First-principles data

monoclinic zirconium(IV) oxide [P2₁/c], Sc_Zr–Cl_O complex, charge -1, spin 1/2, on the O site with 3 Zr at a mean 2.09 Å, about C1 symmetry, nucleus: Zr with 7 O at 2.05 to 2.30 Å, 3.29 Å from the atom with the most spin
functional: DD-PBE0 on HSE06 geometries
remark: hardly checked against measurements for such a metal; the orbital term is left out, and may be large; the isotropic part lacks core polarization
axial ⁹¹Zr hyperfine coupling b (A∥ = a + 2b): -0.87 MHz